First-principles data

1. amorphous 2:2:1 indium-gallium-zinc oxide, O atom (bonded to 1 In, 1 Ga and 2 Zn; 3.36 Å from the defect) at interstitial H (charge -1; as a hydroxyl; nearest metals In at 2.6 Å, In at 2.6 Å, In at 2.8 Å, Zn at 3.1 Å and In at 3.2 Å): r2SCAN (remark: such values missed their lab check; a learned potential made the glass; metals trap two of the electrons, and in HSE06 such forms are almost never as stable as charge +1; includes a lasting rearrangement of the glass) ¹⁷O quadrupolar coupling constant C_Q 3.06 MHz, asymmetry ηQ of the quadrupole coupling tensor 0.38
2. amorphous InZnO_x (In/Zn = 1/2), O atom (neighbours In at 2.06 Å (which has 3 O), In at 2.19 Å (6 O), In at 2.20 Å (6 O); 1.71 Å from the defect) at an O vacancy holding two H (charge 0; as two H on metals; the missing O was bonded to 4 In; nearest metals In at 2.3 Å, In at 2.6 Å, In at 2.6 Å, In at 2.8 Å and Zn at 3.0 Å): HSE06 on r2SCAN geometries (remark: such values missed their lab check; a learned potential made the glass) ¹⁷O quadrupolar coupling constant C_Q 4.70 MHz, asymmetry ηQ of the quadrupole coupling tensor 0.71